DFT results

With MS-PBEl, we obtain for BeCd3O4 in I-42m a CBM effective mass of 0.14 m_e.

With DFT (PBEsol), we obtain for Ba2O6YZr in C2/m a lowest zone-center optical phonon frequency (negative if imaginary) of 56.70 cm^-1.